* B1 KF: PBEsol+SOC calculated minimum direct band gap 6.117 eV; vs measured: band gap = 10.7 eV (rocksalt)
* YSc4InN6 [C2/m], under biaxial strain of +2.4% in the (001) plane: DFT (PBEsol) calculated minimum direct band gap 1.393 eV